According to PBEsol, Mo2Nb2CN3 in P3m1 has a B_0 of 351 GPa. According to PBEsol, Rb2Mg2PAs in P4mm has a B_0 of 27 GPa. At the PET-MAD-S 1.6 (machine-learned potential) level, Pt2YCa in Amm2 shows a B_0 of 79 GPa. At the PBEsol level, Ga2VF4 in I4/mmm shows a B_0 of 62 GPa. At the PET-OMAD-S (machine-learned potential) level, delafossite CoPtO2 shows a B_0 of 258 GPa. At the PET-MAD-S 1.6 (machine-learned potential) level, Ga5PAs2Sb2 in R3m shows a B_0 of 59 GPa. According to PBEsol, KHCl2 in I4/mcm has a B_0 of 15 GPa. At the EAM (force field) level, Pt2Ni2Ti in C2/m shows a B_0 of 196 GPa. At the HSE06 level, W2IrNi in P4/mmm shows a B_0 of 328 GPa. According to PET-OMat-S (machine-learned potential), Cu2AgPt in Cmmm has a B_0 of 152 GPa. In experiments on InCuSe2 (I-42d), the bulk modulus is 75 GPa. At the r2SCAN level, chalcopyrite InCuSe2 shows a B_0 of 62 GPa. According to HSE06, Sc4Sb2AsTe in Cmmm has a B_0 of 76 GPa. According to HSE06, CsCuSe in Cmcm has a B_0 of 14 GPa. At the SOGGA level, Zn2HgCdSe4 in R3m shows a B_0 of 58 GPa. At the MACE-MPA-0 (machine-learned potential) level, ZnAuYLa in P4mm shows a B_0 of 59 GPa. According to PET-OMat-S (machine-learned potential), Sc2LaNi in P4mm has a B_0 of 52 GPa. At the PBEsol level, CdYAl4 in Immm shows a B_0 of 75 GPa. At the PET-MAD-S 1.6 (machine-learned potential) level, InPtCu2 in I4/mmm shows a B_0 of 142 GPa. According to PET-OMat-S (machine-learned potential), NiHfSi4 in R-3m has a B_0 of 132 GPa. At the PET-OMat-S (machine-learned potential) level, Cu3NiZr4 in P4/mmm shows a B_0 of 119 GPa. According to PBEsol, ZnCd3STe3 in R3m has a B_0 of 46 GPa. According to PBEsol, Sc2Zr2O7 in Fd-3m has a B_0 of 175 GPa. According to PBEsol, Zn2GaSbSO5 in P1 has a B_0 of 127 GPa. At the MACE-MPA-0 (machine-learned potential) level, GaPtV2 in P4/mmm shows a B_0 of 168 GPa.